Ba2SnPbO6 (Fm-3m) by DFT (PBEsol) (remark: doubtful: the cell and its end members may not have kept one structure) -> formation energy referenced to the Pm-3m phases of BaSnO3 and BaPbO3 2.911 meV atom⁻¹